| compound | space group | case | method | remark | result |
|---|---|---|---|---|---|
| SrAgIn$_{2}$Sn | #107 | - | DFT-HSE06 | doubtful: it includes the strain energy of another functional's geometry | formation energy -0.40 eV/atom |
| Ba2ZnWO6 | Fm-3m | +3.6% biaxial strain in the (110) plane | r2SCAN+SOC | - | calculated band gap 3.28 eV |